Computed values

Q: What does hybrid DFT (HSE06) give for an interstitial As atom in cubic indium oxide (charge +3) (remark: rough, as an atom is too loosely held to be harmonic)?
A: The radial force constant kr between As and each of its 3 nearest O neighbours is 15.6 eV/Å² and the As–O stretching force constant for the 4th to 6th nearest O atoms is -0.3 eV/Å².